Computed values

With r²SCAN, we obtain for a Zn atom (bonded to 4 O; 3.99 Å from the defect) (the lower in coupling of 2 such) at interstitial H (charge -1; as H on metal; nearest metals Ga at 1.6 Å, In at 2.2 Å, Zn at 2.6 Å, Zn at 2.7 Å and Ga at 3.6 Å) in amorphous In-Ga-Zn-O (In:Ga:Zn = 1:1:2) (remark: such values missed their lab check; a learned potential made the glass; usually not the lowest form at this charge; includes a lasting rearrangement of the glass) a C_Q(⁶⁷Zn) of -19.7 MHz and an EFG asymmetry parameter η of 0.79.
Calculations on a Zn atom (neighbours O at 1.93, 1.94 and 2.00 Å; H at 1.69 Å; nearest metal Ga at 2.90 Å; 1.69 Å from the defect) at interstitial H (charge -1; as H on metal; nearest metals Zn at 1.7 Å, Ga at 1.8 Å, Ga at 2.7 Å, Zn at 2.8 Å and Zn at 3.0 Å) in a-Ga-Zn-O (cation ratio Ga:Zn = 1:2) with HSE06 on r2SCAN geometries (remark: such values missed their lab check; a learned potential made the glass; usually not the lowest form at this charge; includes a lasting rearrangement of the glass) yield a C_Q(⁶⁷Zn) of 12.3 MHz and an EFG asymmetry parameter η of 0.84.
Calculations on a Zn atom (bonded to 5 O at 1.93 to 2.23 Å) in amorphous In-Ga-Zn oxide (In:Ga:Zn = 2:1:3) (defect-free, quenched sample 5) with r2SCAN with semicore states (remark: such values missed their lab check; a learned potential made the glass) yield a C_Q(⁶⁷Zn) of -24.8 MHz.
With LAK on r2SCAN geometries, we obtain for a Zn atom (bonded to 4 O at 1.88 to 2.18 Å) in amorphous In-Zn oxide (In:Zn = 1:1) (defect-free, quenched sample 6) (remark: such values missed their lab check; a learned potential made the glass) a C_Q(⁶⁷Zn) of 35.1 MHz.